DFT-r2SCAN gives SrBaPb2S6 (I-42m) (remark: doubtful) a density of states within about 0.2 eV of the Fermi level of 0.038 states/eV per atom.
DFT-PBEsol gives silver antimonate (Pm-3m) a density of 7.536 g/cm³, a mean distance to the nearest neighbour of 2.133 Å, a lattice constant a of 3.940 Å and a mean distance from the Sb site to its 6 nearest neighbours of 1.970 Å.
SevenNet-0 (machine-learned potential) predicts that ordered Sn0.25Si0.75O2 (C2) has a shear modulus (Hill average) of 24.58 GPa and a Young's modulus (Hill average) of 43.55 GPa.
PET-OMat-S (machine-learned potential) gives thallium bismuth telluride (R-3m) an energy of formation of -0.31 eV per atom.